Calculations on the band of the bend of CH bonded to two C and two Mo (mixed with the skeletal bend at CH bonded to two C and two Mo; bend of CH bonded to two C and Mo; the 5th highest in wavenumber of 5 such; one mode per cell) at the reacting site after the step C5H5* → C5H4* + H* (earlier: Cp is adsorbed alone) on bare Mo(110) (1.1 nm² cell) with rev-vdW-DF2 (remark: not checked against measurements; the product may have lower forms) yield an infrared intensity I⊥ (per cell, field perpendicular to the surface plane) of 2.6 km/mol.
With optB88-vdW//rev-vdW-DF2, we obtain for the surface reaction NH2N_ads → NH2_ads + N_ads on single-crystal Pt(111) (remark: not checked against measurements) a ΔE_rxn (species adsorbed separately) of -0.50 eV.
With HSE06, we obtain for the Ca_{Al} defect in Al2SbAs in P-4m2, No. 115 (atomically ordered alloy) a dNN(Ca–As) at q = +1 of 2.78 Å, an off-center displacement of Ca (charge state +1) of 0.50 Å, a dNN(Ca–As) at q = 0 of 2.75 Å, an off-center displacement of Ca (charge state 0) of 0.50 Å, a dNN(Ca–As) at q = -1 of 2.76 Å and an off-center displacement of Ca (charge state -1) of 0.41 Å.
Calculations on the Mg_{Ti}-V_{O} complex in tetragonal strontium titanate in I4/mcm, No. 140 (charge +1, spin 1/2, on the O site with 4 Sr and 2 Ti at a mean 2.49 Å, about C1 symmetry, nucleus: Sr with 11 O at 2.60 to 2.84 Å, 2.6 Å from the atom with the most spin) with PBEsol on HSE06 geometries (remark: this charge is never the stable one; some of the distortion may be the host's own) yield a ⁸⁷Sr quadrupole coupling e²Qq/h of -28.9 MHz and an integrated spin magnetization in the atom's Voronoi volume of -0.002 electrons.
With harmonic transition-state theory on RPBE//rev-vdW-DF2, we obtain for the bond-breaking step that turns adsorbed CH3CH(CH3)CH3 into adsorbed CH3C(CH3)CH3 plus hydrogen adatom on Al/Ru-terminated RuAl(110) (remark: the reactant is unbound in this method, so this means little) a base-10 logarithm of the forward reaction rate constant in s⁻¹ at 200 °C of 0.9, a base-10 logarithm of the forward reaction rate constant in s⁻¹ at 300 °C of 2.9 and a base-10 logarithm of the forward reaction rate constant in s⁻¹ at 400 °C of 4.3.
With r2SCAN, we obtain for Os migration by the interstitial mechanism in IrO2 in P42/mnm (remark: not checked against measurements; a structure wasn't relaxed in its final electronic state) a migration energy along [001] of 0.39 eV, an activation energy for migration in three dimensions of 1.59 eV, a highest saddle-point energy along the Os diffusion path relative to bulk Os of 5.99 eV, an energy cost of the true interstitial over the most stable form, where it replaces a host atom on its site of 0.19 eV and a migration barrier for purely interstitial diffusion, without occupying a host lattice site of 0.20 eV.
Calculations on the N-decorated V_O near the interface between the (100) face of orthorhombic HfO2 and amorphous SiO2 (offset 0.7 Å from interface no. 1 toward the interior of the orthorhombic HfO2) with HSE06 (remark: one site in one model; the defect moves or rebonds away from this site) yield a total spin magnetisation in charge state +4 of 1 Bohr magnetons, a d(N–O), shortest bond of the N atom, q = +4 of 1.302 Å, an intrinsic atomic orbital charge, N atom, q = +4 of 0.08 e and a highest Hirshfeld atomic spin density, on N, q = +4 of 0.51 Bohr magnetons.
With HSE06 on r2SCAN geometries, we obtain for an O atom (bonded to 2 Ga and 1 Zn; 3.72 Å from the defect) at interstitial H (charge +1; as a hydroxyl; nearest metals Zn at 2.3 Å, Zn at 2.4 Å, Zn at 2.5 Å, Ga at 2.8 Å and Zn at 2.8 Å) in non-crystalline In–Ga–Zn oxide with [In]:[Ga]:[Zn] = 1:3:6 (remark: such values missed their lab check; a learned potential made the glass) a ¹⁷O quadrupolar coupling constant C_Q of 5.18 MHz.
With r2SCAN, we obtain for an extra C atom in amorphous Ti47N33O20 (mean over cells, at the most stable site) (remark: a most stable site has a host atom moved to another place, and a lower one may have been missed; a learned potential made the glass) a C–host nearest-neighbor distance of 2.05 Å and a number of nearest neighbours of C of 6.
Calculations on the hydrogen interstitial (H_i) in the vicinity of the SiO2–4H-SiC(11-20) interface (in 4H-SiC at 6.8 Å from interface 1, charge-dependent bonding: 1 C + 1 Si (+1), 4 Si (-1)) with TASK (remark: one site in one model; a metastable level in HSE06; its depth differs with its charge; the same calculation in HSE06 missed its lab check) yield a Fermi level above the 4H-SiC VBM at which charge states 0 and -1 have equal formation energy of 0.75 eV.
With PBEsol, we obtain for the band of the symmetric C-H stretch of CH3 bonded to N (one mode per cell) at the reacting site after the step SiMe3(NMe2) → SiMe3* + NMe2* on bare Ge(100), with buckled dimers (p(2×2)) (1.3 nm² cell) (remark: the product may have lower forms) a harmonic vibrational frequency of 2844 1/cm.
Calculations on an O atom (bonded to Mo) of intact adsorbed MoO2Cl2 on bare bixbyite In2O3(111) (coverage 0.56 per nm²) with PBEsol ΔSCF on r2SCAN+rVV10 geometries (remark: not checked against measurements; at best metastable, as a reacted form is lower; less sure, as electrons probably drifted into a level that the hole pulls down) yield an O 1s BE shift (reference: O attached to Mo in MoO2Cl2 vapor) of -1.89 eV.
Calculations on the band of the antisymmetric N-H stretch of weakly hydrogen-bonded NH2 bonded to Si (3 modes per cell) at the reacting site before the step N-H* + RuCp2 → N-Ru(C5H5)* + CpH on (0001)-oriented β-Si3N4 with 6.0 NH2 and 6.0 NH surface species per nm² (1.5 nm² surface cell) with PBEsol (remark: not checked against measurements; rough, from few k-points) yield a sum of the two in-plane components of the infrared intensity per cell of 110 km/mol.
Calculations on the etch step *Al + *OH + HI(g) → *Al-I + H2O(g) (HI turning OH into H2O) on AlN(0001), with OH on three in four of the top Al atoms and H2O on the rest (1.00 nm² cell) with HSE06-D3(BJ)//r2SCAN+rVV10 (remark: one edge is a state of the slab's back; the polar slab has an unscreened field; the surface is metastable, as it has a lower form) yield a calculated band gap of the thin slab before the reaction step, including surface states of 4.01 eV, a highest occupied level of the slab relative to the vacuum level before reaction of -7.56 eV and a lowest unoccupied level of the slab relative to the vacuum level before reaction of -3.55 eV.
With RPBE on r2SCAN geometries, we obtain for the Ga_{i} defect in WN (tungsten mononitride) in Pm-3m, No. 221 (remark: not checked against measurements) a heat of solution of Ga from bulk gallium of 1.73 eV.
With r2SCAN molecular dynamics, we obtain for the recoil ejection of F from the surface of rearranged amorphous HfO2 with F (T = 0 K, cell area A = 1.19 nm², outward recoil ⊥ surface, F bound to 2 substrate Hf atoms, height −1.66 Å relative to the topmost atom) (remark: not checked against measurements; the fragment may still share charge with the slab where its flight was stopped; a learned potential made the glass) a recoil energy threshold of 9.86 eV and a threshold recoil energy normalized to the frozen-atom removal energy of 1.31.
With HSE06, we obtain for Zn substituting for Hf near the a-HfO2/a-InGa3Zn2O8 interface (layer: amorphous HfO2, distance from interface 1: 1.0 Å, bonded atoms: 5 O) (remark: one site in one model) a total spin magnetisation in charge state -2 of 0.00 Bohr magnetons, a d(Zn–O), shortest bond of the Zn atom, q = -2 of 1.945 Å and an intrinsic atomic orbital charge, Zn atom, q = -2 of 1.52 e.
Calculations on the reaction GeH3SiH3(g) → GeH2SiH3* + H* (dissociative adsorption) at the two atoms of one dimer (bare Si and bare Si) on otherwise Cl-terminated Si(001)-(2×1) (cell area 2.36 nm²) with transition-state theory on r2SCAN+rVV10 (remark: this method missed its lab check on barriers) yield a log10 of the gas-surface reaction rate per available site (s⁻¹) at a reactant partial pressure of 1 Torr and 400 °C of 4.3, a log10 of the gas-surface reaction rate per available site (s⁻¹) at a reactant partial pressure of 1 Torr and 600 °C of 3.7, a log10 of the gas-surface reaction rate per available site (s⁻¹) at a reactant partial pressure of 1 Torr and 800 °C of 3.3, a log10 of the gas-surface reaction rate per available site (s⁻¹) at a reactant partial pressure of 1 Torr and 1000 °C of 3.1, a base-10 logarithm of the forward reaction rate constant (s⁻¹) from the adsorbed complex at 400 °C of 10.0 and a base-10 logarithm of the forward reaction rate constant (s⁻¹) from the adsorbed complex at 600 °C of 10.5.
With r2SCAN+rVV10, we obtain for Sc,H-codoped t-ZrO2 (P42/nmc) with 3.12% Sc on the cation sublattice and 1.56% H on the anion sublattice (cell and ions relaxed to zero stress, single Zr31ScO63H SQS cell) (remark: this method missed its lab check) an E − E_Pca2_1 of 27.0 meV per formula unit.
With r2SCAN on HSE06 geometries, we obtain for the Hf_{Al}-Zr_{Al} complex in α-alumina (charge -1, spin 1/2, about C1 symmetry, nucleus: Al with 6 O at 1.74 to 2.06 Å, 3.33 Å from the atom with the most spin, mean of 2 alike) a ²⁷Al nuclear quadrupole coupling constant (NQCC) of -9.81 MHz and an integrated spin magnetization in the atom's Voronoi volume of 0.003 electrons.
With rev-vdW-DF2, we obtain for the band of the O-H stretch of OH bonded to Hf and two Zr (one mode per cell) at the reacting site after the step O-HfCl3* + H2O → O-HfCl2(OH)* + HCl (earlier: HfCl4 binds at O-H and loses Cl as HCl) on ZrO2(-111) (monoclinic, hydroxylated, 4.5 bridging OH/nm²) (1.3 nm² surface cell) (remark: the product may have lower forms) an avg. bond length (stretching bonds) of 0.978 Å.
Calculations on a Ga atom (bonded to 4 O; 2.80 Å from the defect) at an O vacancy holding two H (charge +2; as one H on metal and a hydroxyl; the missing O was bonded to 2 Ga and 2 Zn; nearest metals Zn at 1.5 Å, Ga at 1.9 Å, Zn at 2.2 Å, Ga at 2.3 Å and Ga at 3.3 Å) in amorphous In-Ga-Zn oxide (In:Ga:Zn = 1:3:2) with r2SCAN (remark: such values missed their lab check; a learned potential made the glass; the sign means little, as η is near 1) yield a quadrupole interaction constant C_Q of the ⁷¹Ga nucleus of 16.9 MHz and an electric-field-gradient (EFG) asymmetry η of 0.93.
Calculations on a single Sb adatom on W(110) with RPBE (remark: not checked against measurements) yield an atomic adsorption energy with respect to the isolated atom (negative means binding) of -4.270 eV.
With transition-state theory with Eckart tunneling on PBE0-D3(BJ)//ωB97X-D3(BJ), we obtain for the gas-phase reaction between SnCl4 and GeH3 yielding SnCl3 and GeH3Cl by abstraction a log10 of the high-pressure-limit rate constant (cm³ molecule⁻¹ s⁻¹) at 100 °C of -11.4, a log10 of the high-pressure-limit rate constant (cm³ molecule⁻¹ s⁻¹) at 200 °C of -11.6, a log10 of the high-pressure-limit rate constant (cm³ molecule⁻¹ s⁻¹) at 300 °C of -11.6 and a log10 of the high-pressure-limit rate constant (cm³ molecule⁻¹ s⁻¹) at 400 °C of -11.7.
Calculations on the Sc_{Hf}-Ta_{Hf} complex in HfZrO4 (HZO) in Pc, No. 7 (polar orthorhombic phase, Hf and Zr in alternate (001) planes, charge -1, spin 1/2, about C1 symmetry, nucleus: Sc with 7 O at 2.07 to 2.39 Å, part of the defect, 3.52 Å from the atom with the most spin) with DD-PBE0 on HSE06 geometries (remark: not checked against measurements) yield an e²qQ/h of ⁴⁵Sc of -12.7 MHz.
With r2SCAN+rVV10, we obtain for single Br atom on free-standing 1H-MoS2 (monolayer), two S vacancies, one per face, at the shortest possible distance (at the point of landing) a distance along the surface normal from the sheet mid-plane of 1.92 Å, a Bader net charge Q_Br of -0.38 e, a m_Br within the PAW augmentation sphere of 0.01 Bohr magnetons, a d_min(guest Br–sheet Mo) of 2.57 Å, a maximum atomic displacement in the sheet of 0.25 Å and a total magnetic moment of 1 Bohr magnetons.
Calculations on the band of the rock of NH2 bonded to two Ir (2 modes per cell) at the reacting site after the step N2H4 → NH2* + NH2* (N2H4 dissociates at its N-N bond) on clean (111) surface of iridium (1.0 nm² surface cell) with rev-vdW-DF2 (remark: not checked against measurements; the product may have lower forms) yield an infrared intensity I⊥ (per cell, field perpendicular to the surface plane) of 0.0 km/mol.
With optB88-vdW//rev-vdW-DF2, we obtain for the SiH3N(CH3)2* → SiH2N(CH3)2* + H* step on Si-terminated t-WSi2(112) at a CH3 precoverage of 4.8 nm⁻² (supercell area of 1.24 nm²) (remark: the same calculation in rev-vdW-DF2 missed its lab check on clean surfaces' barriers; the surface itself rearranges) an Ea from the adsorbed reactant of 1.47 eV and an apparent activation barrier, referenced to the gas-phase reactant of 1.04 eV.
Calculations on polar o-HfO2 co-doped on the cation sublattice with La (6.25%) and V (6.25%) (unstressed, one Hf28La2V2O64 special quasi-random structure, single-domain, long axis labelled 1, positive 3 along the polarization relative to the fluorite parent phase) with r2SCAN+rVV10 (remark: not checked against measurements; uncertain, as one strain is very soft; functionals disagree widely) yield a piezoelectric modulus d33 of -1.7 pm/V.
With r2SCAN+rVV10 on rescaled rev-vdW-DF2 geometries, we obtain for subsurface C interstitial in Ru(10-11) (C areal density 1.5 nm⁻², energetically preferred site in the top 2.15 Å of the solid) (remark: the same calculation in rev-vdW-DF2 missed its lab check on pure metals) an absorption energy (μ_C = E(CH4) − 2 E(H2), gas-phase references, exothermic negative) of 2.31 eV and an energy referenced to carbon adsorbed on the surface of 1.76 eV.
With PBEsol, we obtain for an α-In2Se3-type monolayer of Ga2S3 (at +4% biaxial strain, in a form with both metals fourfold, on the polar form's lattice) (remark: not checked against measurements) an energy relative to the polar phase of 61.66 meV per 5-atom cell.
Calculations on a 6-atom Zn cluster on Al(111) (lowest flat-lying form) with r2SCAN+rVV10 yield a d_min(Zn-Zn) in the cluster of 2.54 Å, a shortest distance to a surface Al atom of 2.58 Å, a Hirshfeld-partitioned net spin moment on the supported cluster of 0.0 Bohr magnetons and an energy to detach the cluster from the support with its shape held frozen (positive if bound) of 6.65 eV.